Calculated properties

Formula & Symmetry & System & Method & Result & measured \\
\hline
zinc(II) oxide & P4$_2$/mnm & - & PBEsol on HSE06 bands + SOC & electron mobility at 300 K (mean over directions) 361.3 cm²/(V s); electron mobility at 300 K (in the basal plane) 335.9 cm²/(V s); electron mobility at 300 K (along c) 412.0 cm²/(V s) & ZnO (P63mc): electron mobility = 150 cm²/(V s) (in the basal plane), electron mobility = 167 cm²/(V s) (along c); ZnO (zincite, P63mc): electron mobility = 200 cm²/(V s) (lattice mobility) \\
GeS2 & P42/nmc & - & PBEsol on HSE06 bands + SOC & electron mobility at 300 K (mean over directions) 296.2 cm²/(V s); electron mobility at 300 K (in the basal plane) 288.1 cm²/(V s); electron mobility at 300 K (along c) 312.4 cm²/(V s); hole mobility at 300 K (mean over directions) 10.21 cm²/(V s); hole mobility at 300 K (in the basal plane) 15.27 cm²/(V s); hole mobility at 300 K (along c) 0.108 cm²/(V s) & - \\
full-Heusler Ba$_2$AuSb & - & (001) in-plane biaxial strain of +1.5% & PBEsol on HSE06 bands + SOC & electron mobility at 300 K (mean over directions) 313.8 cm²/(V s); electron mobility at 300 K (in the strained plane, on average) 388.0 cm²/(V s); electron mobility at 300 K (normal to the strained plane) 165.4 cm²/(V s); hole mobility at 300 K (mean over directions) 113.0 cm²/(V s); hole mobility at 300 K (in the strained plane, on average) 99.99 cm²/(V s); hole mobility at 300 K (normal to the strained plane) 138.8 cm²/(V s) & - \\
InGaN$_2$ & P$\bar{4}$m2 & pressure: 10 GPa & PBEsol on HSE06 bands + SOC & electron mobility at 300 K (mean over directions) 2393 cm²/(V s); electron mobility at 300 K (in the basal plane) 2461 cm²/(V s); electron mobility at 300 K (along c) 2259 cm²/(V s); hole mobility at 300 K (mean over directions) 131.3 cm²/(V s); hole mobility at 300 K (in the basal plane) 137.5 cm²/(V s); hole mobility at 300 K (along c) 119.0 cm²/(V s) & - \\
Ba$_2$HfS$_2$Te$_2$ & I4/mmm & - & PBEsol on HSE06 bands + SOC & electron mobility at 300 K (mean over directions) 53.48 cm²/(V s); electron mobility at 300 K (in the basal plane) 80.15 cm²/(V s); electron mobility at 300 K (along c) 0.123 cm²/(V s); hole mobility at 300 K (mean over directions) 82.49 cm²/(V s); hole mobility at 300 K (in the basal plane) 64.96 cm²/(V s); hole mobility at 300 K (along c) 117.6 cm²/(V s) & - \\
Al$_2$PAs & P$\bar{4}$m2 & (110) in-plane biaxial strain of -3% & PBEsol on HSE06 bands + SOC & electron mobility at 300 K (mean over directions) 572.1 cm²/(V s); electron mobility at 300 K (in the strained plane, on average) 501.4 cm²/(V s); electron mobility at 300 K (normal to the strained plane) 713.4 cm²/(V s); hole mobility at 300 K (mean over directions) 250.4 cm²/(V s); hole mobility at 300 K (in the strained plane, on average) 268.3 cm²/(V s); hole mobility at 300 K (normal to the strained plane) 214.5 cm²/(V s) & - \\
AlSiP & R3m & (11$\bar{2}$0) in-plane biaxial strain of +2.25% & PBEsol on HSE06 bands + SOC & electron mobility at 300 K (mean over directions) 340.3 cm²/(V s); electron mobility at 300 K (in the strained plane, on average) 395.0 cm²/(V s); electron mobility at 300 K (normal to the strained plane) 230.9 cm²/(V s); hole mobility at 300 K (mean over directions) 352.9 cm²/(V s); hole mobility at 300 K (in the strained plane, on average) 120.0 cm²/(V s); hole mobility at 300 K (normal to the strained plane) 818.7 cm²/(V s) & - \\
ZrGeO4 & Cmmm & -2.25% uniaxial strain along [100] & PBEsol on HSE06 bands + SOC & electron mobility at 300 K (mean over directions) 175.9 cm²/(V s); electron mobility at 300 K (along the stress) 175.2 cm²/(V s); electron mobility at 300 K (across the stress, on average) 176.3 cm²/(V s) & - \\